Within PBE+D3(BJ), WSSe (Pm) (-1.2% biaxial strain in the (001) plane) is found to have a longest S–neighbour distance in the first coordination sphere of 2.411 Å and a strain along the (001) plane normal of 0.437 %. Within DFT (PBEsol), CdMnSSe (Cm) (-0.5% biaxial strain in the (001) plane) is found to have a longest S–neighbour distance in the first coordination sphere of 2.543 Å and a strain along the (001) plane normal of 0.641 %. Within DFT (PBE), Cd5S3SeTe (Imm2) (at 2 GPa) is found to have a longest S–neighbour distance in the first coordination sphere of 2.563 Å and a (V − V0)/V0 of -3.784 %. Within DFT (r2SCAN), ordered InTe₀.₅S₀.₅ (Fmmm) (+1% biaxial strain in the (100) plane) is found to have a longest S–neighbour distance in the first coordination sphere of 2.504 Å and a strain along the (100) plane normal of -0.405 %. Within DFT (r2SCAN), Hf₂Sn₂S₇Se (Cm) (+3% uniaxial strain along [001]) is found to have a longest S–neighbour distance in the first coordination sphere of 2.652 Å and an average lateral strain of -0.710 %. AgGaSeS (I2₁2₁2₁) (-3% biaxial strain in the (001) plane) was studied in DFT (r2SCAN), where its longest S–neighbour distance in the first coordination sphere equals 2.502 Å and its strain along the (001) plane normal equals 4.347 %. Mo2SSe3 (Pmn21) (-1.6% biaxial strain in the (001) plane) was studied in r2SCAN+D3(BJ), where its longest S–neighbour distance in the first coordination sphere equals 2.395 Å and its strain along the (001) plane normal equals 0.750 %. Within DFT (PBEsol), LiCuS₂ (Pnnm) is found to have a longest S–neighbour distance in the first coordination sphere of 2.223 Å. CuHg₃S₄ (Pmm2) was studied in DFT (PBEsol), where its longest S–neighbour distance in the first coordination sphere equals 2.556 Å. Within DFT (r2SCAN), berthierite (FeSb2S4) (Pnma) (-2.4% uniaxial strain along [100]) (remark: doubtful) is found to have a longest S–neighbour distance in the first coordination sphere of 2.445 Å and an average lateral strain of 0.573 %. LiGaVS₄ (Imma) was studied in DFT (PBEsol), where its longest S–neighbour distance in the first coordination sphere equals 2.527 Å. Within r2SCAN+D3(BJ), Ta₂WMoS₈ (Pmm2) (-2% biaxial strain in the (010) plane) is found to have a longest S–neighbour distance in the first coordination sphere of 2.446 Å and a strain along the (010) plane normal of 0.477 %.